Computed values

[a mean-field microkinetic model on rev-vdW-DF2 (worse than guessing on published processes)] thermal ALD of nickel on Ni(111) from Ni(1-dimethylamino-2-propoxide)2 with Si2H6 as co-reactant, doses: 10 Pa for 2 s then 100 Pa for 10 s, with 5 s purges, dmap: 1-dimethylamino-2-propoxide (remark: this model missed its lab check; may miss an oxide, with no Hubbard U; the model has no sink for the precursor's carbon, so any that stays limits growth; no growth of Ni, with solid SiC favoured; that may be false, as this functional puts deposition too far uphill; the precursor alone deposits more if its residues can form a compound; not yet steady): net Ni gain per ALD cycle at a substrate temperature of 200 °C = 0.062 atoms/nm²